Relaxed structures from a DFT study of the recoil ejection of F from the surface of initially bare Mo(100), then modified (added F: 1.3 per nm²)

They can include metastable forms, forms that only their symmetry keeps from distorting, and reference structures, such as a clean host or a free molecule. Many lattices were held, and may come from another functional. Learned potentials proposed many of the starting structures, and made any amorphous part.

A slab (1 F and 56 Mo atoms), relaxed in r2SCAN with the first 16 atoms held:
57
Lattice="8.8926 0 0 0 8.8926 0 0 0 25" pbc="T T F"
Mo 2.223 0 2
Mo 6.67 0 2
Mo 0 2.223 2
Mo 4.446 2.223 2
Mo 2.223 4.446 2
Mo 6.67 4.446 2
Mo 0 6.67 2
Mo 4.446 6.67 2
Mo 0 0 3.572
Mo 4.446 0 3.572
Mo 2.223 2.223 3.572
Mo 6.67 2.223 3.572
Mo 0 4.446 3.572
Mo 4.446 4.446 3.572
Mo 2.223 6.67 3.572
Mo 6.67 6.67 3.572
Mo 4.446 2.229 5.116
Mo 8.891 2.226 5.117
Mo 2.223 4.441 5.116
Mo 6.671 4.444 5.117
Mo 0.001 6.677 5.117
Mo 4.446 6.673 5.125
Mo 2.224 8.889 5.125
Mo 6.668 8.885 5.117
Mo 4.449 0.001 6.701
Mo 8.891 0 6.706
Mo 2.223 2.224 6.703
Mo 6.671 2.225 6.707
Mo 4.447 4.445 6.703
Mo 8.891 4.444 6.707
Mo 2.221 6.669 6.701
Mo 6.671 6.669 6.706
Mo 4.445 2.224 8.247
Mo 2.224 4.445 8.247
Mo 2.222 0.002 8.269
Mo 6.67 0 8.257
Mo 0.004 2.22 8.259
Mo 6.665 4.449 8.259
Mo 0 6.67 8.257
Mo 4.448 6.668 8.269
Mo 4.455 0.015 9.844
Mo 6.664 2.224 9.829
Mo 0.006 4.446 9.829
Mo 2.214 6.654 9.843
Mo 8.889 0.039 9.859
Mo 2.227 2.214 9.85
Mo 4.442 4.455 9.85
Mo 6.673 6.631 9.859
Mo 4.408 2.476 11.273
Mo 2.261 4.194 11.273
Mo 4.404 6.928 11.285
Mo 0.013 6.961 11.272
Mo 2.266 8.634 11.285
Mo 6.657 8.601 11.272
Mo 8.82 2.528 11.358
Mo 6.741 4.141 11.358
F 7.781 3.334 13.05
